Simulation summary

formula  space group  method  energy of mixing from Mn2Fe2HfZrSi4 and Mn2Co2HfZrSi4 in the C222 structure [meV/atom]  Poisson's ratio (Hill average)  longitudinal speed of sound in a polycrystal [km/s]  transverse speed of sound in a polycrystal [km/s]  elastic Debye temperature [K]
Mn2FeCoHfZrSi4  P2  PBEsol  0.015  0.305  6.374  3.378  471.2